| Formula | Space group | Case | Theory | Remark | Surface energy [J/m²] |
|---|---|---|---|---|---|
| AuScBaTe3(001) surface | P21/m | 9.6 Å film | rev-vdW-DF2 | doubtful: it includes the strain energy of another functional's geometry | 0.4 |
| Bi2Ti2Sr2OF2(100) surface | I4/mmm | 8.1 Å film | PET-OMat-S (machine-learned potential) | - | 0.7 |
| Cd5Se4Te | I-4 | (100) surface, 14.6 Å film | r2SCAN+D3(BJ) | - | 0.8 |
| MgTe2 (magnesium ditelluride) | Pnnm | (010) face, 14.1 Å film | PET-OMAD-S (machine-learned potential) | - | 0.3 |
| In4HgAs4Se(11-20) surface | R3m | 4.3 Å film | PET-OMAD-S (machine-learned potential) | - | 0.4 |
| InIrZrMg(110) surface | F-43m | 6.9 Å film | DFT-LDA | doubtful: it includes the strain energy of another functional's geometry | 1.8 |
| Rh3Sc(311) surface | Pm-3m | 4.7 Å film | DFT-LDA | doubtful: it includes the strain energy of another functional's geometry | 2.7 |
| CuNiYMg(110) surface | F-43m | 11.4 Å film | OFR2 | doubtful: it includes the strain energy of another functional's geometry | 1.2 |
| GaIn2P2Sb(100) surface | I-4m2 | 10.5 Å film | DFT-LDA | doubtful: it includes the strain energy of another functional's geometry | 0.6 |
| Ru2BaGe2(100) surface | Fddd | 7.9 Å film | MACE-MPA-0 (machine-learned potential) | - | 1.2 |
| LiHTe | Pmc21 | (110) surface, 11.2 Å film | r2SCAN+D4 | doubtful: it includes the strain energy of another functional's geometry | 0.2 |
| PaO2 | Fm-3m | (311) surface, 8.1 Å film | r2SCAN+D4 | - | 2.1 |
| LaRhGe | C2/m | (001) surface, 20.7 Å film | GGA-PBEsol | - | 0.9 |
| ZnKP(11-20) surface | P-6m2 | 10.1 Å film | GGA-PBEsol | - | 0.6 |
| ZnBeTe2(11-20) surface | P3m1 | 6.2 Å film | HSE12s | doubtful: it includes the strain energy of another functional's geometry | 0.3 |
| Cd5S3Se2(010) surface | Cm | 8.4 Å film | Stillinger-Weber (force field) | - | 0.9 |
| GaAgSr2(110) surface | P4/mmm | 5.4 Å film | GGA-PBEsol | - | 0.5 |
| YNiAl2 | Cmmm | (100) surface, 8.3 Å film | MACE-MPA-0 (machine-learned potential) | - | 1.4 |
| Pd4Pt5Ru(110) surface | P4/mmm | 3.9 Å film | PET-OMAD-S (machine-learned potential) | - | 2.1 |
| NiYLa2(110) surface | Pnma | 8.6 Å film | r²SCAN | doubtful: it includes the strain energy of another functional's geometry | 0.9 |
| MgO2 (magnesium peroxide) | Pa-3 | (110) face, 3.4 Å film | HSE | - | 1.4 |
| RhZrAs(010) surface | Pnma | 3.9 Å film | HSE | doubtful: it includes the strain energy of another functional's geometry | 1.9 |
| Zn2SrAs2(100) surface | I4/mmm | 8.0 Å film | HSE | - | 0.7 |
| AgNaC2(110) surface | P4/mmm | 7.9 Å film | GGA-PBEsol | - | 0.2 |
| IrTaO4(001) surface | C2/m | 12.7 Å film | OFR2 | doubtful: it includes the strain energy of another functional's geometry | 1.3 |
| Zn5ScMg4(110) surface | P4/mmm | 9.2 Å film | HSE | doubtful: it includes the strain energy of another functional's geometry | 0.8 |
| NbHg2F6(10-10) surface | P-31m | 4.3 Å film | r²SCAN | - | 0.3 |
| ZnCd4S4Se(010) surface | Imm2 | 8.1 Å film | HSE | - | 0.4 |
| Ru3Nb(0001) surface | P63/mmc | 8.7 Å film | rMS-RPBEl | doubtful: it includes the strain energy of another functional's geometry | 2.3 |
| Pd8PtAs2(110) surface | C2/m | 11.5 Å film | r²SCAN | - | 1.4 |
| Cs2PoI6(111) surface | Fm-3m | 13.5 Å film | r2SCAN+rVV10 | - | 0.1 |
| ZnY5(110) surface | P4/mmm | 7.5 Å film | r²SCAN | doubtful: it includes the strain energy of another functional's geometry | 1.0 |